Ga$_{8}$Ag$_{6}$Mg in R$\bar{3}$ was studied in r²SCAN, where its average Bader charge of Mg equals 1.52 e, its average Bader charge of Ag equals -0.31 e and its average Bader charge of Ga equals 0.04 e. Within r2SCAN+rVV10, C$_{26}$H$_{20}$Eu$_{2}$N$_{4}$O$_{18}$ in P$\bar{1}$ is found to have an average Bader charge of N of -0.72 e, an average Bader charge of H of 0.24 e, an average Bader charge of Eu of 2.22 e, an average Bader charge of C of 0.55 e and an average Bader charge of O of -1.14 e. BaCaGa4O8 in Imm2 was studied in r²SCAN, where its average Bader charge of Ba equals 1.65 e, its average Bader charge of Ca equals 1.64 e, its average Bader charge of Ga equals 1.90 e and its average Bader charge of O equals -1.36 e. Ir$_{2}$PtTe$_{6}$ in C2/m was studied in r2SCAN+rVV10, where its average Bader charge of Pt equals -0.46 e, its average Bader charge of Ir equals -0.42 e and its average Bader charge of Te equals 0.22 e. PuK$_{2}$F$_{6}$ in Immm was studied in r2SCAN+U, where its average Bader charge of K equals 0.90 e, its average Bader charge of Pu equals 2.78 e and its average Bader charge of F equals -0.76 e. OsSr$_{2}$O$_{5}$ in Pnma was studied in r²SCAN, where its average Bader charge of Sr equals 1.64 e, its average Bader charge of Os equals 2.52 e and its average Bader charge of O equals -1.16 e. Within r2SCAN+rVV10, C22H22N4NiO4 in P-1 is found to have an average Bader charge of N of -1.28 e, an average Bader charge of H of 0.07 e, an average Bader charge of Ni of 1.34 e, an average Bader charge of C of 0.33 e and an average Bader charge of O of -1.23 e. Within r²SCAN, Ca5Au2Sn in I4/mcm is found to have an average Bader charge of Ca of 1.32 e, an average Bader charge of Au of -1.94 e and an average Bader charge of Sn of -2.72 e. Within r²SCAN, TaSnS$_{2}$ in P6$_{3}$/mmc is found to have an average Bader charge of Sn of 0.41 e, an average Bader charge of Ta of 1.69 e and an average Bader charge of S of -1.05 e. Within r2SCAN+U, KCu$_{4}$P$_{3}$O$_{12}$ in P$\bar{1}$ is found to have an average Bader charge of K of 0.89 e, an average Bader charge of Cu of 1.32 e, an average Bader charge of P of 3.88 e and an average Bader charge of O of -1.48 e. C$_{16}$H$_{14}$Ag$_{4}$I$_{5}$N in Pc was studied in r2SCAN+rVV10, where its average Bader charge of Ag equals 0.33 e, its average Bader charge of C equals 0.05 e, its average Bader charge of N equals -1.32 e, its average Bader charge of H equals 0.09 e and its average Bader charge of I equals -0.41 e. Ga$_{3}$W$_{2}$Zr$_{4}$C$_{3}$ in C2/c was studied in r²SCAN, where its average Bader charge of Zr equals 1.64 e, its average Bader charge of W equals 0.79 e, its average Bader charge of Ga equals -0.80 e and its average Bader charge of C equals -1.92 e. Within r²SCAN, Rh$_{7}$Mg in Fm$\bar{3}$m is found to have an average Bader charge of Mg of 1.63 e and an average Bader charge of Rh of -0.23 e. Within r²SCAN, Ga$_{6}$CrLa$_{2}$ in Fm$\bar{3}$m is found to have an average Bader charge of La of 1.42 e, an average Bader charge of Cr of 0.55 e and an average Bader charge of Ga of -0.57 e. Within r²SCAN, Nd$_{2}$B$_{8}$O$_{15}$ in P2/c is found to have an average Bader charge of Nd of 2.32 e, an average Bader charge of B of 2.44 e and an average Bader charge of O of -1.61 e. Within r²SCAN, RhPd$_{2}$Ag$_{2}$O$_{6}$ in C2/m is found to have an average Bader charge of Ag of 0.59 e, an average Bader charge of Pd of 1.35 e, an average Bader charge of Rh of 1.41 e and an average Bader charge of O of -0.88 e. Within r²SCAN, RhCoFe$_{4}$Si$_{2}$ in P$\bar{4}$m2 is found to have an average Bader charge of Fe of 0.21 e, an average Bader charge of Co of -0.30 e, an average Bader charge of Rh of -0.95 e and an average Bader charge of Si of 0.20 e. Sn$_{2}$InLiCl$_{6}$ in R3 was studied in r2SCAN+rVV10, where its average Bader charge of Li equals 0.92 e, its average Bader charge of In equals 0.80 e, its average Bader charge of Sn equals 1.31 e and its average Bader charge of Cl equals -0.72 e. hexagonal ZnIn2S4 in P-3m1 was studied in r2SCAN+rVV10, where its average Bader charge of Zn equals 0.97 e, its average Bader charge of In equals 1.37 e and its average Bader charge of S equals -0.93 e. Within r2SCAN+U, MgVO$_{5}$P in P$\bar{1}$ is found to have an average Bader charge of Mg of 1.77 e, an average Bader charge of V of 2.00 e, an average Bader charge of P of 3.88 e and an average Bader charge of O of -1.53 e. BaCaTc2O8 in P-3m1 was studied in r²SCAN, where its average Bader charge of Ba equals 1.69 e, its average Bader charge of Ca equals 1.66 e, its average Bader charge of Tc equals 2.39 e and its average Bader charge of O equals -1.02 e. FeSe2O5 in C2/c was studied in r2SCAN+U, where its average Bader charge of Fe equals 1.56 e, its average Bader charge of Se equals 2.08 e and its average Bader charge of O equals -1.15 e. Within r²SCAN, SnNi$_{4}$Ca$_{2}$Si in P$\bar{3}$m1 is found to have an average Bader charge of Ca of 1.40 e, an average Bader charge of Ni of -0.58 e, an average Bader charge of Sn of -0.14 e and an average Bader charge of Si of -0.34 e. Tm5Ir3 in P63/mcm was studied in r²SCAN, where its average Bader charge of Tm equals 1.43 e and its average Bader charge of Ir equals -2.39 e.